Relaxed structures from a DFT study of the reaction La-O-H* + Sn(NMe2)4 → La-O-Sn(NMe2)3* + HNMe2 (next cycle's ligand exchange; following O-H* + LaCp3 → O-La(C5H5)2* + CpH and then O-La(C5H5)2* + H2O → O-La(C5H5)(OH)* + CpH and then O-La(C5H5)(OH)* + H2O → O-La(OH)2* + CpH; the grafted La is bonded to two O and two OH of the surface) on α-cristobalite SiO2(101) with 4.9 single silanols per nm²

They can include metastable forms, forms that only their symmetry keeps from distorting, and reference structures, such as a clean host or a free molecule. Many lattices were held, and may come from another functional. Learned potentials proposed many of the starting structures, and made any amorphous part.

A slab (8 C, 41 H, 1 La, 4 N, 66 O, 32 Si and 1 Sn atoms), relaxed in r2SCAN+rVV10 with the first 40 atoms held:
153
Lattice="12.8567 0 0 -2.0524 12.6918 0 0 0 27.5" pbc="T T F"
H 7.08 2.814 6
H 3.353 5.987 6
H -0.375 9.16 6
H 8.755 12.333 6
H 1.73 0.184 6.474
H 10.859 3.357 6.474
H 7.132 6.53 6.474
H 3.405 9.703 6.474
O 5.86 1.102 7.332
O 2.133 4.275 7.332
O 11.262 7.448 7.332
O 7.535 10.621 7.332
Si 6.589 2.542 7.355
Si 2.862 5.715 7.355
Si -0.866 8.888 7.355
Si 8.264 12.061 7.355
Si 2.254 0.294 7.843
O 9.266 0.518 7.774
Si 11.383 3.467 7.843
O 5.539 3.691 7.774
Si 7.656 6.64 7.843
O 1.812 6.864 7.774
Si 3.929 9.813 7.843
O 10.942 10.037 7.774
O 0 2.816 7.898
O 9.129 5.989 7.898
O 5.402 9.162 7.898
O 1.675 12.335 7.898
Si 5.232 0.017 8.345
O 2.383 1.84 8.29
Si 1.505 3.19 8.345
O 11.512 5.013 8.29
Si 10.634 6.363 8.345
O 7.785 8.186 8.29
Si 6.907 9.536 8.345
O 4.058 11.358 8.29
O 7.806 2.577 8.414
O 4.078 5.75 8.414
O 0.351 8.923 8.414
O 9.48 12.096 8.414
Si 5.375 4.895 8.844
Si 9.109 1.725 8.855
O 10.411 2.676 8.865
O 6.681 5.846 8.866
Si 1.652 8.066 8.853
O 2.954 9.024 8.866
Si 10.778 11.236 8.856
O -0.772 12.188 8.868
O 5.269 0.624 9.84
O 1.533 3.82 9.829
O 10.663 6.958 9.844
O 6.916 10.182 9.826
O 5.133 4.315 10.325
O 10.559 10.655 10.349
O 8.934 1.187 10.37
O 1.465 7.503 10.354
O 0.074 2.143 11.232
O 5.475 8.477 11.213
Si 4.538 0.426 11.259
Si 0.862 3.564 11.271
O 9.168 5.32 11.291
Si 9.996 6.712 11.292
Si 6.249 9.898 11.262
O 1.701 11.701 11.273
O 3.558 1.662 11.543
O -0.162 4.773 11.592
O 8.989 7.946 11.581
O 5.195 11.082 11.617
Si 9.387 1.391 11.914
Si 5.621 4.5 11.851
Si 1.923 7.708 11.894
Si 11.029 10.843 11.889
O 7.076 3.825 12.04
O 3.398 7.099 12.142
O -0.357 10.213 12.108
O 10.858 0.795 12.191
O 5.774 6.063 12.251
O 2.031 9.274 12.293
O -1.704 12.407 12.273
O 5.703 0.425 12.42
Si 12.423 1.122 12.39
O 9.434 2.931 12.391
O 1.99 3.565 12.424
Si 8.58 4.317 12.428
O 11.145 6.715 12.431
Si 4.952 7.447 12.362
O 7.404 9.91 12.394
Si 1.175 10.639 12.386
Si 8.729 9.038 12.745
Si 5.008 12.252 12.71
O 8.339 0.522 12.797
Si 3.321 2.703 12.794
O 4.579 3.745 12.816
Si -0.364 5.875 12.77
O 0.868 6.926 12.826
O 9.98 10.063 12.848
O 8.618 5.072 13.843
O 5.187 8.152 13.819
O 1.424 11.394 13.798
O -0.158 1.802 13.85
H 0.765 1.762 14.15
H 6.874 2.662 14.15
H 6.107 8.163 14.124
O 8.387 8.261 14.137
O 3.183 1.915 14.161
H -0.389 4.185 14.212
O -0.514 5.142 14.207
H 8.631 7.321 14.173
O 4.675 11.599 14.181
H 4.689 10.636 14.254
H 1.345 11.079 14.742
H 8.477 4.538 14.752
O 6.777 2.011 14.855
La 4.811 0.627 15.191
H 5.216 4.358 15.151
H 9.53 2.213 15.266
H 10.535 3.66 15.445
H 3.524 4.121 15.588
H 8.423 0.236 15.676
C 9.759 3.053 15.926
C 4.541 4.182 15.993
N 8.556 3.881 16.124
O 1.804 11.611 16.309
H 9.663 5.624 16.488
H 5.863 11.497 16.581
N 4.892 2.937 16.683
H 4.584 5.053 16.666
C 6.073 12.572 16.662
Sn 6.972 2.679 16.914
H 10.171 2.665 16.87
C 8.876 5.032 16.973
N 6.933 0.591 17.133
H 7.994 5.668 17.094
H 1.636 11.048 17.066
H 6.921 12.684 17.357
H 2.962 2.687 17.454
C 3.998 2.741 17.821
H 9.233 4.745 17.97
H 4.221 1.807 18.341
H 4.108 11.716 18.297
C 6.542 0.045 18.432
H 4.039 3.552 18.562
H 5.813 4.832 18.785
H 5.764 0.648 18.9
N 7.106 3.181 18.928
H 5.33 12.684 19.14
H 8.676 1.817 19.228
C 6.593 4.43 19.439
H 7.37 5.21 19.54
C 8.235 2.706 19.692
H 9.041 3.456 19.797
H 6.145 4.295 20.437
H 7.933 2.422 20.714

A slab (17 H, 1 La, 66 O and 32 Si atoms), relaxed in r2SCAN+rVV10 with the first 40 atoms held:
116
Lattice="12.8567 0 0 -2.0524 12.6918 0 0 0 27.5" pbc="T T F"
H 7.08 2.814 6
H 3.353 5.987 6
H -0.375 9.16 6
H 8.755 12.333 6
H 1.73 0.184 6.474
H 10.859 3.357 6.474
H 7.132 6.53 6.474
H 3.405 9.703 6.474
O 5.86 1.102 7.332
O 2.133 4.275 7.332
O 11.262 7.448 7.332
O 7.535 10.621 7.332
Si 6.589 2.542 7.355
Si 2.862 5.715 7.355
Si -0.866 8.888 7.355
Si 8.264 12.061 7.355
Si 2.254 0.294 7.843
O 9.266 0.518 7.774
Si 11.383 3.467 7.843
O 5.539 3.691 7.774
Si 7.656 6.64 7.843
O 1.812 6.864 7.774
Si 3.929 9.813 7.843
O 10.942 10.037 7.774
O 0 2.816 7.898
O 9.129 5.989 7.898
O 5.402 9.162 7.898
O 1.675 12.335 7.898
Si 5.232 0.017 8.345
O 2.383 1.84 8.29
Si 1.505 3.19 8.345
O 11.512 5.013 8.29
Si 10.634 6.363 8.345
O 7.785 8.186 8.29
Si 6.907 9.536 8.345
O 4.058 11.358 8.29
O 7.806 2.577 8.414
O 4.078 5.75 8.414
O 0.351 8.923 8.414
O 9.48 12.096 8.414
Si 10.775 11.235 8.846
Si 9.112 1.72 8.854
O 10.408 2.681 8.865
Si 5.38 4.894 8.85
O 6.68 5.852 8.863
Si 1.651 8.063 8.852
O 2.952 9.023 8.864
O -0.776 12.189 8.868
O 5.26 0.637 9.839
O 1.51 3.816 9.834
O 10.663 7.02 9.815
O 6.888 10.2 9.824
O 5.207 4.31 10.342
O 1.473 7.446 10.332
O 10.511 10.632 10.318
O 8.982 1.139 10.362
O 9.182 5.367 11.209
Si 9.974 6.779 11.246
Si 4.524 0.461 11.262
O 0.075 2.182 11.314
Si 0.863 3.604 11.294
O 5.432 8.57 11.261
Si 6.24 9.967 11.281
O 1.679 11.751 11.291
O 3.578 1.728 11.558
O -0.157 4.819 11.616
O 8.949 7.983 11.569
O 5.236 11.181 11.679
Si 11.057 10.811 11.829
Si 9.437 1.396 11.898
Si 5.675 4.563 11.873
Si 1.947 7.716 11.859
O -0.34 10.16 11.963
O 7.143 3.936 12.144
O 3.408 7.088 12.142
O 2.075 9.291 12.147
O 9.542 2.968 12.238
O 5.82 6.139 12.195
O -1.667 12.38 12.197
O 10.885 0.775 12.259
O 5.675 0.474 12.441
Si 12.465 1.086 12.416
O 2.01 3.636 12.429
Si 8.688 4.332 12.361
O 11.123 6.792 12.384
Si 4.95 7.487 12.379
O 7.422 9.981 12.389
Si 1.171 10.62 12.372
Si -0.389 5.967 12.74
Si 8.73 9.09 12.732
O 8.319 0.662 12.821
Si 3.36 2.79 12.798
O 4.613 3.829 12.832
O 0.879 6.964 12.82
O 10.018 10.066 12.83
Si 5.002 12.359 12.751
O 8.929 5.024 13.82
O -0.015 1.633 13.914
O 5.187 8.122 13.859
O 1.287 11.163 13.854
H 0.913 1.917 14.007
O 8.37 8.353 14.141
O 3.179 2.027 14.175
H 9.836 4.975 14.157
O -0.75 5.305 14.186
H 6.101 8.1 14.175
H 8.738 7.472 14.286
O 4.635 11.814 14.26
H -0.118 4.701 14.586
H 5.102 11.056 14.624
H -0.321 11.654 14.904
La 4.21 0.178 15.099
H 0.94 0.221 15.322
O -0.38 12.341 15.592
O 4.794 0.123 17.15
H 4.906 0.045 18.098

A slab (17 H, 1 La, 66 O and 32 Si atoms), relaxed in r2SCAN+rVV10 with the first 40 atoms held:
116
Lattice="12.8567 0 0 -2.0524 12.6918 0 0 0 27.5" pbc="T T F"
H 7.08 2.814 6
H 3.353 5.987 6
H -0.375 9.16 6
H 8.755 12.333 6
H 1.73 0.184 6.474
H 10.859 3.357 6.474
H 7.132 6.53 6.474
H 3.405 9.703 6.474
O 5.86 1.102 7.332
O 2.133 4.275 7.332
O 11.262 7.448 7.332
O 7.535 10.621 7.332
Si 6.589 2.542 7.355
Si 2.862 5.715 7.355
Si -0.866 8.888 7.355
Si 8.264 12.061 7.355
Si 2.254 0.294 7.843
O 9.266 0.518 7.774
Si 11.383 3.467 7.843
O 5.539 3.691 7.774
Si 7.656 6.64 7.843
O 1.812 6.864 7.774
Si 3.929 9.813 7.843
O 10.942 10.037 7.774
O 0 2.816 7.898
O 9.129 5.989 7.898
O 5.402 9.162 7.898
O 1.675 12.335 7.898
Si 5.232 0.017 8.345
O 2.383 1.84 8.29
Si 1.505 3.19 8.345
O 11.512 5.013 8.29
Si 10.634 6.363 8.345
O 7.785 8.186 8.29
Si 6.907 9.536 8.345
O 4.058 11.358 8.29
O 7.806 2.577 8.414
O 4.078 5.75 8.414
O 0.351 8.923 8.414
O 9.48 12.096 8.414
Si 9.106 1.72 8.849
Si 5.383 4.897 8.846
O 10.409 2.674 8.867
O 6.681 5.856 8.862
Si 1.65 8.063 8.854
O 2.952 9.022 8.865
Si 10.774 11.237 8.85
O -0.774 12.186 8.869
O 5.269 0.625 9.844
O 10.676 7.015 9.818
O 6.911 10.204 9.819
O 1.526 3.769 9.855
O 8.905 1.146 10.348
O 5.225 4.323 10.341
O 1.469 7.461 10.341
O 10.503 10.662 10.334
O 9.251 5.306 11.202
O 5.444 8.542 11.206
Si 4.539 0.433 11.268
O 0.081 2.132 11.346
Si 0.898 3.536 11.326
Si 10.013 6.735 11.254
Si 6.258 9.934 11.263
O 1.689 11.722 11.282
O 3.609 1.701 11.587
O -0.117 4.764 11.628
O 8.96 7.914 11.591
O 5.24 11.131 11.666
Si 9.413 1.351 11.872
Si 5.703 4.578 11.866
Si 1.944 7.702 11.874
Si 11.044 10.801 11.851
O -0.349 10.147 11.953
O 10.859 0.687 12.1
O 7.168 3.944 12.135
O 3.419 7.089 12.131
O 5.846 6.152 12.211
O 2.059 9.273 12.204
O 9.543 2.909 12.27
O -1.679 12.349 12.303
Si 12.407 1.047 12.432
Si 8.721 4.297 12.361
O 11.166 6.755 12.386
Si 4.959 7.492 12.352
O 7.427 9.924 12.381
Si 1.154 10.611 12.368
O 5.688 0.415 12.453
O 2.04 3.566 12.467
Si 8.734 9.035 12.738
Si 5.015 12.297 12.748
O 8.319 0.611 12.825
Si 3.421 2.774 12.825
O 4.632 3.861 12.814
Si -0.358 5.906 12.75
O 0.899 6.919 12.834
O 10.018 10.013 12.834
O 8.964 5.005 13.814
O 5.196 8.19 13.811
O 1.243 11.194 13.843
O -0.267 1.658 13.922
H 9.879 4.973 14.136
H 6.108 8.143 14.137
O 8.366 8.306 14.15
O 3.424 2.027 14.221
O -0.72 5.212 14.182
H 8.688 7.402 14.267
O 4.682 11.694 14.251
H -0.257 4.396 14.404
H 4.928 10.773 14.415
H 0.322 1.171 14.523
H -0.403 11.784 14.898
La 4.257 0.135 15.06
O -0.501 12.598 15.423
H -0.344 12.345 16.345
O 1.846 12.451 17.164
H 1.845 12.337 18.115

A slab (6 C, 34 H, 1 La, 3 N, 66 O, 32 Si and 1 Sn atoms), relaxed in r2SCAN+rVV10 with the first 40 atoms held:
143
Lattice="12.8567 0 0 -2.0524 12.6918 0 0 0 27.5" pbc="T T F"
H 7.08 2.814 6
H 3.353 5.987 6
H -0.375 9.16 6
H 8.755 12.333 6
H 1.73 0.184 6.474
H 10.859 3.357 6.474
H 7.132 6.53 6.474
H 3.405 9.703 6.474
O 5.86 1.102 7.332
O 2.133 4.275 7.332
O 11.262 7.448 7.332
O 7.535 10.621 7.332
Si 6.589 2.542 7.355
Si 2.862 5.715 7.355
Si -0.866 8.888 7.355
Si 8.264 12.061 7.355
Si 2.254 0.294 7.843
O 9.266 0.518 7.774
Si 11.383 3.467 7.843
O 5.539 3.691 7.774
Si 7.656 6.64 7.843
O 1.812 6.864 7.774
Si 3.929 9.813 7.843
O 10.942 10.037 7.774
O 0 2.816 7.898
O 9.129 5.989 7.898
O 5.402 9.162 7.898
O 1.675 12.335 7.898
Si 5.232 0.017 8.345
O 2.383 1.84 8.29
Si 1.505 3.19 8.345
O 11.512 5.013 8.29
Si 10.634 6.363 8.345
O 7.785 8.186 8.29
Si 6.907 9.536 8.345
O 4.058 11.358 8.29
O 7.806 2.577 8.414
O 4.078 5.75 8.414
O 0.351 8.923 8.414
O 9.48 12.096 8.414
Si 9.112 1.723 8.849
Si 5.378 4.892 8.85
Si 10.775 11.237 8.847
O 10.408 2.682 8.864
O 6.679 5.85 8.864
Si 1.649 8.064 8.854
O 2.954 9.019 8.866
O -0.775 12.189 8.868
O 5.275 0.626 9.845
O 1.528 3.817 9.831
O 10.676 7.017 9.816
O 6.881 10.174 9.836
O 5.193 4.291 10.334
O 1.45 7.476 10.346
O 10.515 10.649 10.327
O 8.97 1.154 10.356
O 9.168 5.361 11.18
Si 9.975 6.763 11.237
Si 4.544 0.412 11.266
O 0.077 2.148 11.259
Si 0.87 3.566 11.278
O 5.42 8.559 11.305
Si 6.236 9.955 11.299
O 1.704 11.694 11.257
O 3.58 1.667 11.571
O -0.162 4.774 11.598
O 8.952 7.967 11.559
O 5.253 11.183 11.684
Si 11.048 10.827 11.842
Si 9.421 1.415 11.89
Si 5.652 4.533 11.867
Si 1.914 7.703 11.882
O -0.348 10.177 11.984
O 7.13 3.924 12.132
O 3.375 7.064 12.138
O 10.868 0.787 12.233
O 9.545 2.987 12.242
O 5.784 6.109 12.187
O -1.686 12.388 12.237
Si 8.669 4.338 12.339
O 2.028 9.263 12.257
Si 12.444 1.099 12.4
O 2.006 3.584 12.423
O 11.116 6.752 12.386
Si 4.916 7.457 12.389
O 7.423 9.945 12.401
Si 1.163 10.636 12.39
O 5.666 0.4 12.473
Si -0.403 5.905 12.73
Si 8.737 9.065 12.729
O 8.3 0.706 12.812
Si 3.35 2.736 12.8
O 4.603 3.78 12.828
O 0.852 6.919 12.831
O 10.012 10.056 12.829
Si 5.038 12.328 12.802
O 8.898 5.064 13.79
O 1.282 11.263 13.843
O -0.083 1.732 13.872
O 5.102 8.023 13.899
H 0.868 1.782 14.072
H 9.813 5.037 14.111
O 8.448 8.3 14.142
O 3.174 1.967 14.18
O -0.748 5.193 14.161
H 8.61 7.345 14.151
H 6.001 8.245 14.174
H -0.35 4.328 14.318
H -0.546 9.19 14.306
O 4.837 11.716 14.286
La 4.399 0.202 15.022
H 2.212 9.255 15.028
H 11.224 8.049 15.112
H 4.93 12.397 15.051
H 10.76 11.112 15.222
C -0.754 8.69 15.26
H 0.091 8.043 15.508
H 3.881 9.593 15.465
C 2.883 9.412 15.873
H 9.785 9.796 15.891
O 6.394 0.766 16.017
C 10.643 10.448 16.092
H 7.03 1.392 16.366
N -1.042 9.61 16.358
H 2.926 8.501 16.486
N 2.458 10.593 16.646
H 1.717 0.439 16.737
O 0.504 12.661 16.729
H 10.408 11.054 16.974
Sn 0.459 10.671 17.182
H 4.374 10.949 17.411
C 3.357 10.801 17.79
H 3.079 11.703 18.341
H 3.368 9.949 18.486
H -1.142 9.022 19.084
N -0.03 10.8 19.132
H 1.064 12.557 19.482
C -0.641 9.67 19.807
C 0.662 11.701 20.03
H 0.088 9.066 20.372
H -1.395 10.026 20.523
H 1.489 11.217 20.575
H -0.041 12.091 20.78

A slab (6 C, 34 H, 1 La, 3 N, 66 O, 32 Si and 1 Sn atoms), relaxed in r2SCAN+rVV10 with the first 40 atoms held:
143
Lattice="12.8567 0 0 -2.0524 12.6918 0 0 0 27.5" pbc="T T F"
H 7.08 2.814 6
H 3.353 5.987 6
H -0.375 9.16 6
H 8.755 12.333 6
H 1.73 0.184 6.474
H 10.859 3.357 6.474
H 7.132 6.53 6.474
H 3.405 9.703 6.474
O 5.86 1.102 7.332
O 2.133 4.275 7.332
O 11.262 7.448 7.332
O 7.535 10.621 7.332
Si 6.589 2.542 7.355
Si 2.862 5.715 7.355
Si -0.866 8.888 7.355
Si 8.264 12.061 7.355
Si 2.254 0.294 7.843
O 9.266 0.518 7.774
Si 11.383 3.467 7.843
O 5.539 3.691 7.774
Si 7.656 6.64 7.843
O 1.812 6.864 7.774
Si 3.929 9.813 7.843
O 10.942 10.037 7.774
O 0 2.816 7.898
O 9.129 5.989 7.898
O 5.402 9.162 7.898
O 1.675 12.335 7.898
Si 5.232 0.017 8.345
O 2.383 1.84 8.29
Si 1.505 3.19 8.345
O 11.512 5.013 8.29
Si 10.634 6.363 8.345
O 7.785 8.186 8.29
Si 6.907 9.536 8.345
O 4.058 11.358 8.29
O 7.806 2.577 8.414
O 4.078 5.75 8.414
O 0.351 8.923 8.414
O 9.48 12.096 8.414
Si 9.112 1.723 8.85
O 10.408 2.683 8.863
Si 5.378 4.893 8.851
O 6.679 5.85 8.863
Si 1.649 8.064 8.853
O 2.954 9.018 8.866
Si 10.776 11.236 8.852
O -0.775 12.189 8.867
O 5.27 0.621 9.847
O 1.529 3.825 9.825
O 10.675 7.019 9.815
O 6.874 10.172 9.837
O 5.191 4.301 10.339
O 1.439 7.469 10.339
O 10.529 10.655 10.339
O 8.977 1.156 10.358
O 0.08 2.146 11.244
O 9.144 5.378 11.176
Si 9.966 6.772 11.233
Si 4.539 0.416 11.27
Si 0.86 3.57 11.264
O 5.41 8.569 11.318
Si 6.228 9.963 11.302
O 1.702 11.696 11.275
O 3.575 1.674 11.564
O -0.185 4.767 11.576
O 8.957 7.989 11.55
O 5.249 11.196 11.685
Si 9.421 1.429 11.892
Si 5.645 4.544 11.874
Si 1.905 7.688 11.874
Si 11.05 10.837 11.862
O -0.349 10.188 12.024
O 7.12 3.932 12.142
O 3.366 7.049 12.119
O 10.869 0.808 12.249
O 9.539 3.004 12.233
O 5.778 6.119 12.203
O -1.689 12.4 12.248
Si 8.659 4.352 12.338
O 2.02 9.246 12.253
Si 12.447 1.113 12.402
O 1.997 3.6 12.408
O 11.106 6.745 12.384
Si 4.899 7.462 12.396
O 7.417 9.957 12.401
Si 1.173 10.629 12.407
O 5.663 0.414 12.476
Si -0.416 5.889 12.718
Si 8.732 9.077 12.728
O 8.297 0.722 12.811
Si 3.336 2.747 12.788
O 4.593 3.786 12.828
O 0.843 6.896 12.818
O 10.004 10.07 12.843
Si 5.036 12.342 12.804
O 8.896 5.078 13.788
O -0.063 1.769 13.863
O 5.045 8.033 13.909
O 1.338 11.236 13.865
H 0.893 1.851 14.035
H 9.813 5.052 14.103
O -0.76 5.162 14.143
H 8.596 7.341 14.133
O 8.44 8.297 14.131
O 3.136 1.979 14.165
H 5.93 8.291 14.194
H -0.383 4.284 14.28
H -1.268 8.528 14.306
O 4.84 11.731 14.287
H 0.412 8.956 14.62
La 4.383 0.232 15.02
C -0.508 8.612 15.092
H 4.926 12.407 15.052
H 2.529 9.387 15.167
H -0.335 7.609 15.511
H 4.057 9.825 15.913
O 6.373 0.778 16.029
H 9.86 9.12 15.984
N -0.96 9.568 16.091
C 3.008 9.599 16.124
H 1.484 0.288 16.176
H 7.008 1.395 16.397
O 0.277 12.663 16.516
C 10.654 9.172 16.738
H 2.971 8.703 16.759
N 2.385 10.773 16.758
Sn 0.329 10.716 17.084
H 10.724 8.181 17.215
H 10.361 9.9 17.499
H 4.132 11.325 17.779
C 3.083 11.109 18.009
H 2.654 12.008 18.46
H 3.049 10.296 18.751
N -0.317 10.902 18.994
H -0.755 8.848 19.144
H 2.273 0.231 19.169
C -0.495 9.697 19.782
C 0.067 12.044 19.8
H 0.404 9.425 20.361
H 0.985 11.868 20.386
H -1.317 9.834 20.5
H -0.735 12.281 20.514

A slab (6 C, 34 H, 1 La, 3 N, 66 O, 32 Si and 1 Sn atoms), relaxed in r2SCAN+rVV10 with the first 40 atoms held:
143
Lattice="12.8567 0 0 -2.0524 12.6918 0 0 0 27.5" pbc="T T F"
H 7.08 2.814 6
H 3.353 5.987 6
H -0.375 9.16 6
H 8.755 12.333 6
H 1.73 0.184 6.474
H 10.859 3.357 6.474
H 7.132 6.53 6.474
H 3.405 9.703 6.474
O 5.86 1.102 7.332
O 2.133 4.275 7.332
O 11.262 7.448 7.332
O 7.535 10.621 7.332
Si 6.589 2.542 7.355
Si 2.862 5.715 7.355
Si -0.866 8.888 7.355
Si 8.264 12.061 7.355
Si 2.254 0.294 7.843
O 9.266 0.518 7.774
Si 11.383 3.467 7.843
O 5.539 3.691 7.774
Si 7.656 6.64 7.843
O 1.812 6.864 7.774
Si 3.929 9.813 7.843
O 10.942 10.037 7.774
O 0 2.816 7.898
O 9.129 5.989 7.898
O 5.402 9.162 7.898
O 1.675 12.335 7.898
Si 5.232 0.017 8.345
O 2.383 1.84 8.29
Si 1.505 3.19 8.345
O 11.512 5.013 8.29
Si 10.634 6.363 8.345
O 7.785 8.186 8.29
Si 6.907 9.536 8.345
O 4.058 11.358 8.29
O 7.806 2.577 8.414
O 4.078 5.75 8.414
O 0.351 8.923 8.414
O 9.48 12.096 8.414
Si 9.113 1.722 8.851
O 10.408 2.683 8.863
Si 5.378 4.893 8.851
O 6.679 5.85 8.863
Si 1.648 8.064 8.852
O 2.954 9.018 8.866
Si 10.776 11.236 8.851
O -0.775 12.189 8.867
O 5.275 0.622 9.846
O 1.526 3.824 9.826
O 10.672 7.02 9.814
O 6.876 10.171 9.838
O 5.193 4.305 10.34
O 1.435 7.469 10.337
O 10.525 10.65 10.333
O 8.982 1.154 10.359
O 9.151 5.372 11.177
Si 9.966 6.771 11.233
Si 4.543 0.417 11.267
O 0.081 2.148 11.255
Si 0.862 3.571 11.268
O 5.412 8.566 11.319
Si 6.232 9.96 11.305
O 1.703 11.699 11.27
O 3.579 1.677 11.556
O -0.181 4.769 11.584
O 8.953 7.982 11.557
O 5.253 11.193 11.689
Si 9.424 1.424 11.896
Si 5.649 4.547 11.875
Si 1.906 7.689 11.871
Si 11.052 10.83 11.854
O -0.346 10.18 12.006
O 7.124 3.934 12.141
O 3.366 7.044 12.106
O 9.541 2.999 12.236
O 5.779 6.121 12.211
O 2.027 9.248 12.246
O -1.682 12.394 12.238
O 10.873 0.804 12.256
Si 8.663 4.348 12.34
Si 12.453 1.106 12.405
O 2.001 3.601 12.41
O 11.108 6.748 12.381
Si 4.895 7.463 12.395
O 7.418 9.948 12.408
Si 1.172 10.627 12.396
O 5.662 0.412 12.476
Si -0.414 5.896 12.721
Si 8.737 9.073 12.734
O 8.299 0.717 12.813
Si 3.342 2.747 12.782
O 4.597 3.786 12.828
O 0.846 6.902 12.82
O 10.007 10.068 12.837
Si 5.035 12.339 12.807
O 8.898 5.074 13.79
O -0.045 1.74 13.873
O 5.019 8.038 13.908
O 1.321 11.232 13.855
H 0.91 1.868 14.023
H 9.815 5.051 14.106
O -0.763 5.18 14.15
H 8.591 7.339 14.136
O 8.467 8.299 14.145
O 3.141 1.974 14.155
H 5.892 8.328 14.2
H -0.365 4.316 14.31
O 4.833 11.727 14.289
H 11.446 8.397 14.394
H 0.234 9.014 14.538
La 4.358 0.223 15.027
C -0.602 8.605 15.104
H 4.909 12.399 15.057
H 2.397 9.427 15.214
H -0.29 7.651 15.556
H 1.387 0.158 15.759
H 3.933 9.865 15.949
O 6.344 0.759 16.042
N -1.073 9.571 16.086
H 9.818 8.883 16.201
C 2.885 9.632 16.167
O 0.1 12.672 16.321
H 6.975 1.365 16.434
H 2.861 8.728 16.792
N 2.261 10.792 16.829
C 10.663 9.071 16.873
Sn 0.202 10.79 17.045
H 10.894 8.13 17.399
H 10.347 9.81 17.614
H 3.991 11.392 17.848
C 2.963 11.1 18.085
H 0.806 0.269 18.617
H 2.479 11.931 18.604
H 2.994 10.24 18.771
N -0.27 11.14 18.987
H 10.545 11.709 19.304
C -1.288 12.121 19.315
H 0.478 9.27 19.604
H -1.265 9.464 19.881
C -0.297 9.994 19.876
H -1.109 12.516 20.325
H -0.095 10.314 20.908

A slab (6 C, 34 H, 1 La, 3 N, 66 O, 32 Si and 1 Sn atoms), relaxed in r2SCAN+rVV10 with the first 40 atoms held:
143
Lattice="12.8567 0 0 -2.0524 12.6918 0 0 0 27.5" pbc="T T F"
H 7.08 2.814 6
H 3.353 5.987 6
H -0.375 9.16 6
H 8.755 12.333 6
H 1.73 0.184 6.474
H 10.859 3.357 6.474
H 7.132 6.53 6.474
H 3.405 9.703 6.474
O 5.86 1.102 7.332
O 2.133 4.275 7.332
O 11.262 7.448 7.332
O 7.535 10.621 7.332
Si 6.589 2.542 7.355
Si 2.862 5.715 7.355
Si -0.866 8.888 7.355
Si 8.264 12.061 7.355
Si 2.254 0.294 7.843
O 9.266 0.518 7.774
Si 11.383 3.467 7.843
O 5.539 3.691 7.774
Si 7.656 6.64 7.843
O 1.812 6.864 7.774
Si 3.929 9.813 7.843
O 10.942 10.037 7.774
O 0 2.816 7.898
O 9.129 5.989 7.898
O 5.402 9.162 7.898
O 1.675 12.335 7.898
Si 5.232 0.017 8.345
O 2.383 1.84 8.29
Si 1.505 3.19 8.345
O 11.512 5.013 8.29
Si 10.634 6.363 8.345
O 7.785 8.186 8.29
Si 6.907 9.536 8.345
O 4.058 11.358 8.29
O 7.806 2.577 8.414
O 4.078 5.75 8.414
O 0.351 8.923 8.414
O 9.48 12.096 8.414
Si 9.109 1.723 8.841
Si 5.374 4.891 8.846
Si 10.776 11.237 8.849
O 10.408 2.68 8.865
O 6.68 5.845 8.864
Si 1.653 8.064 8.852
O 2.953 9.024 8.866
O -0.773 12.187 8.869
O 5.286 0.642 9.829
O 1.557 3.815 9.834
O 10.667 6.969 9.843
O 6.883 10.182 9.836
O 8.947 1.131 10.333
O 5.143 4.287 10.318
O 1.477 7.472 10.342
O 10.534 10.656 10.338
O 0.111 2.151 11.239
O 1.746 11.697 11.241
Si 4.574 0.43 11.256
Si 0.923 3.559 11.292
O 9.187 5.375 11.335
Si 10.041 6.744 11.31
O 5.527 8.519 11.324
Si 6.274 9.952 11.316
O 3.582 1.656 11.554
O -0.1 4.767 11.627
O 9.052 7.983 11.635
O 5.259 11.14 11.741
Si 9.438 1.372 11.85
Si 5.679 4.478 11.83
Si 11.088 10.843 11.846
Si 1.985 7.684 11.867
O 7.145 3.803 11.965
O -0.312 10.168 11.976
O 10.901 0.735 12.127
O 3.453 7.056 12.093
O 9.568 2.931 12.241
O 5.851 6.047 12.182
O 2.094 9.255 12.228
O -1.618 12.406 12.227
Si 1.211 10.6 12.309
O 5.713 0.438 12.427
Si 12.46 1.092 12.351
Si 8.643 4.258 12.372
O 11.209 6.733 12.427
Si 4.999 7.406 12.388
O 7.489 9.984 12.395
O 2.042 3.533 12.456
O 8.367 0.642 12.808
Si 3.399 2.692 12.82
O 4.651 3.742 12.825
Si -0.303 5.892 12.778
O 0.935 6.931 12.833
Si 8.794 9.107 12.761
Si 5.038 12.316 12.842
O 10.064 10.109 12.868
O 1.356 11.316 13.749
O -0.18 1.726 13.849
O 8.737 4.859 13.873
O 5.171 7.958 13.905
H 0.745 1.737 14.143
O 3.31 1.904 14.191
H -0.368 4.228 14.239
O -0.476 5.186 14.23
H 6.076 8.129 14.193
O 8.453 8.408 14.2
H 8.812 7.522 14.334
O 4.788 11.928 14.362
H 8.734 4.185 14.604
H 8.394 11.846 14.6
H 10.253 0.911 14.685
H 1.244 10.975 14.692
La 4.796 0.372 15.133
H 6.114 12.323 15.165
C 8.188 12.686 15.269
H 10.906 2.68 15.836
H 10.692 4.427 15.939
N 6.866 12.509 15.905
H 11.02 0.043 16.033
N 8.919 3.334 16.184
H 7.148 10.44 16.153
O 1.59 11.438 16.219
C 10.372 3.471 16.368
H 8.56 5.379 16.523
O 6.208 1.453 16.552
H 7.145 4.339 16.757
C 6.829 11.296 16.755
Sn 8.074 1.565 16.895
C 8.224 4.412 16.915
H 1.587 10.81 16.942
H 5.807 11.128 17.098
H 10.676 3.459 17.426
H 7.487 11.412 17.616
H 8.433 4.403 17.997
H 10.589 1.038 18.552
N 8.503 1.14 18.83
C 9.856 1.278 19.33
H 6.494 1.361 19.395
H 10.085 2.291 19.703
C 7.493 1.436 19.83
H 10.021 0.58 20.163
H 7.604 2.443 20.267
H 7.559 0.711 20.655
